Computed values

TaCoZn2 in F-43m; DFT (r2SCAN); bulk modulus B 168 GPa
CuGa2O4 in P2_1/m; r2SCAN+U+rVV10; bulk modulus B 180 GPa
Bi2AsS2 in C2/m; r2SCAN+rVV10; bulk modulus B 38 GPa
Ac4CdP4Te in P3m1; DFT (r2SCAN); bulk modulus B 60 GPa
Ba3PO4N in P2_1/c; DFT (r2SCAN); bulk modulus B 66 GPa
InAl(BO3)2 in R-3; DFT (r2SCAN); bulk modulus B 199 GPa
TiNb2Co2NiSi3 in P2_1/c; DFT (r2SCAN); bulk modulus B 217 GPa
MgHfI3Cl3 in R3; r2SCAN+rVV10; bulk modulus B 15 GPa
ZrNiPd2 in P63/mmc; DFT (r2SCAN); bulk modulus B 187 GPa
rhombohedral perovskite BiAlO3; r2SCAN+rVV10; bulk modulus B 144 GPa
Bi2Hg3OF10 in P1; r2SCAN+rVV10; bulk modulus B 73 GPa
Cs5Mo4SbO16 in P-1; DFT (r2SCAN); bulk modulus B 23 GPa